r²SCAN predicts that a neutral bismuth-site vacancy (V_Bi) (site 2 of 2) in Sc₄PAsBi₂ (space group P2/m, monoclinic) (32-atom cell) has a mean outward displacement of first-shell atoms from the defect site of 0.041 Å and a greatest distance moved by any host atom of 0.070 Å.
r²SCAN predicts that a neutral antimony-site vacancy (V_Sb) (next to 4 Ga) in Ga₃AlP₂Sb₂ (space group Pmm2, orthorhombic) (32-atom cell) has a mean outward displacement of first-shell atoms from the defect site of -0.201 Å and a greatest distance moved by any host atom of 0.649 Å.
r²SCAN gives a neutral nickel-site vacancy (V_Ni) in scandium nickel silicide ScNi₂Si (space group P6₃/mmc, hexagonal) (32-atom cell) a mean outward displacement of first-shell atoms from the defect site of 0.001 Å and a greatest distance moved by any host atom of 0.148 Å.
r²SCAN predicts that a neutral germanium-site vacancy (V_Ge) (next to 3 Si and 1 Sn) in GeSiCSn (space group Pm, monoclinic) (32-atom cell) has a mean outward displacement of first-shell atoms from the defect site of -0.250 Å and a greatest distance moved by any host atom of 0.426 Å.
r²SCAN gives a neutral calcium antisite on the zirconium site (Ca_Zr) in calcium zirconium fluoride CaZrF₆ (space group Cmme, orthorhombic) (32-atom cell) (remark: doubtful: the cell's symmetry or starting geometry may have kept it from a lower structure) a mean outward displacement of first-shell atoms from the defect site of 0.182 Å and a greatest distance moved by any host atom of 0.348 Å.
r²SCAN predicts that a neutral tantalum-site vacancy (v_Ta) (next to 1 Ta, 3 Ti and 12 V) in TiTa₃V₈ intermetallic (space group P3m1, trigonal) (36-atom cell) has a mean outward displacement of first-shell atoms from the defect site of 0.056 Å and a greatest distance moved by any host atom of 0.094 Å.
r2SCAN+D3(BJ) predicts that a neutral molybdenum-site vacancy (V_Mo) in W₃MoS₄Se₂Te₂ (space group P3m1, trigonal) (48-atom cell) has a mean outward displacement of first-shell atoms from the defect site of 0.047 Å and a greatest distance moved by any host atom of 0.072 Å.
r²SCAN gives a neutral palladium-site vacancy (V_Pd) in palladium platinum germanide PdPtGe (space group P31m, trigonal) (27-atom cell) a mean outward displacement of first-shell atoms from the defect site of -0.012 Å and a greatest distance moved by any host atom of 0.127 Å.
r2SCAN+D3(BJ) gives a neutral Se vacancy (next to 2 Hf and 1 Zr) in HfZr2TaSe8 (space group P2/m) (24-atom cell) a mean outward displacement of first-shell atoms from the defect site of 0.010 Å and a greatest distance moved by any host atom of 0.063 Å.
r²SCAN gives a neutral iridium-site vacancy (V_Ir) (4-fold site) in magnesium iridium cobalt boride Mg₂Ir₅CoB₂ (space group P4/mbm, tetragonal) (40-atom cell) a mean outward displacement of first-shell atoms from the defect site of 0.037 Å and a greatest distance moved by any host atom of 0.124 Å.
r2SCAN+D3(BJ) predicts that a neutral bismuth-site vacancy (V_Bi) (site 2 of 2) in indium bismuth selenide InBi₄Se₇ (space group P3̄m1, trigonal) (36-atom cell) has a mean outward displacement of first-shell atoms from the defect site of 0.137 Å and a greatest distance moved by any host atom of 0.222 Å.
r²SCAN gives a neutral zinc-site vacancy (V_Zn) (9-fold site) in Zr₂Zn₃ intermetallic (space group P4/mbm, tetragonal) (30-atom cell) a mean outward displacement of first-shell atoms from the defect site of -0.029 Å and a greatest distance moved by any host atom of 0.230 Å.